Simulation summary

cubic TlInCl2(211) in P213; r2SCAN+rVV10; γ_surf: 0.29 J m⁻²
orthorhombic LaBiGa2O6 in Cmc21; r2SCAN, without spin-orbit coupling, over all directions; electron effective mass m*: 0.63 m0